DFT results

Ba3Ir4Ge16 [Fmmm], Ca on the Ba site (CaBa) (18-fold site), substitution level 1/6 / r2SCAN+rVV10 / density of states within about 0.4 eV of the Fermi energy: 0.413 states/eV per atom
A15 Nb3Ge [Pm-3n], Li on the Ge site (LiGe), 6.25% Li doping / TM (remark: doubtful: the average over energy may be far from the value at the Fermi level itself, and can even change the other way) / density of states within about 0.4 eV of the Fermi energy: 1.085 states/eV per atom
Y2RuNiGa4 [Amm2] / PBEsol / density of states within about 0.4 eV of the Fermi energy: 0.608 states/eV per atom
Zr7TaC4N4 [Pm], Hf substituting for Zr (site 5 of 7), 7.14% Hf / PBEsol / density of states within about 0.4 eV of the Fermi energy: 0.318 states/eV per atom